| formula | space group | case | functional | E_surf of the energetically preferred (110) termination in the Ru-rich limit [J/m2] | work function of the energetically preferred (110) termination in the ruthenium-rich limit [eV] |
|---|---|---|---|---|---|
| B2 ScRu | Pm-3m | face: (1 1 0), rich: Ru | r²SCAN | 1.77 | 3.48 |